First-principles data

| compound | symmetry | functional | Fermi-level density of states g(EF) in the presence of SOC [per eV per atom] |
|---|---|---|---|
| Sr2GaSnTe5 | Cmc21, no. 36 | r2SCAN+rVV10 | 0.35 |